DFT results

crystal & symmetry & system & theory & result \\
\hline
rhombohedral Mn2Ag13Bi6O18 & R3m & far pair & DFT-r2SCAN & mean density of states in a window of roughly ±0.4 eV centred on EF 0.049 states/eV per atom; near-EF spin polarization 26.86 %; total spin magnetic moment of the cell 7 Bohr magnetons; highest spin moment of any atom 4.245 Bohr magnetons \\
orthorhombic BeCd4Te5 & Imm2 & neutral point defect V_Te (next to 2 Be and 2 Cd), 30-atom cell & DFT-HSE06 & computed widest band gap in the vicinity of the Fermi level 1.955 eV; computed E_LUMO − E_HOMO 1.955 eV \\